compound, system, functional, ∠(C–Mn–I)_max [degrees]
gaseous MnI(CO)4, name: tetracarbonyliodomanganese, ωB97X-D3(BJ), 135